DFT results

formula & system & functional & remark & ΔE of the conversion reaction [eV] \\
\hline
bare anatase TiO$_2$(101) surface & reaction Ti* + 2 GaCl3(g) → [2 Ga in Ti's place, with 2 Cl adsorbed]* + TiCl4(g) at a top Ti atom (originally bonded to 5 O), 1.55 nm² cell & rev-vdW-DF2//r2SCAN+rVV10 & not checked against measurements & -0.83 \\